Computed values

Q: What does r2SCAN give for a Ga atom (bonded to 4 O; 3.19 Å from the defect) at interstitial H (charge +1; as a hydroxyl; nearest metals Ga at 2.3 Å, Ga at 2.6 Å, In at 2.8 Å, In at 3.1 Å and In at 3.1 Å) in amorphous InGaZnO4 (cooled at 3 K/ps) (remark: such values missed their lab check; a learned potential made the glass)?
A: The nuclear quadrupole coupling constant C_Q of ⁷¹Ga is -9.0 MHz and the quadrupolar asymmetry is 0.58.